Simulation summary

Task: estimate the LC-ωPBE result for a threefold-coordinated Si atom with one dangling bond and three O neighbours, near the interface between SiO$_{2}$ and Si$_{0.5}$Ge$_{0.5}$(001) strained to the Si lattice (3.6 Å into the amorphous SiO2 from interface 2, total charge 0, reaction: Si• + H2S → Si-SH + H) (remark: one path at one site in one model; not checked against measurements).
Answer: energy of the initial state with respect to the neutral dangling bond plus free H$_{2}$S 0.14 eV, ΔE$_{TS}$ vs. DB⁰ + H$_{2}$S(g) 0.42 eV and ΔE$_{FS}$ vs. DB⁰ + H$_{2}$S(g) 0.21 eV